Simulation summary

With GGA-PBEsol, we obtain for NaGdSSe (R3m) (+3% biaxial strain in the (0001) plane) a largest spin moment on one atom of 6.771 μB, an energy relative to the unstrained cell of 12.73 meV/atom and a mean in-plane stress, positive in tension of 2.813 GPa.